First-principles data

| Crystal | Symmetry | System | Functional | EA (HSE06) [eV] | Ionisation energy (IE) of the most stable crystal face calculated with HSE06 [eV] |
|---|---|---|---|---|---|
| Zn8TeSe7 | F-43m | (110) surface | HSE06, as a correction to r2SCAN | 4.05 | 6.11 |